We ran r²SCAN on Zr4PtGa (space group P4/mcc) and found that its energy above the convex hull is 15 meV per atom, its crystal binding energy relative to isolated atoms is 5.88 eV/atom, its density of states at the Fermi level is 0.83 per eV per atom, its bare Sommerfeld coefficient is 11.76 mJ/(mol K²) and its volumetric mass density is 8.54 g cm⁻³.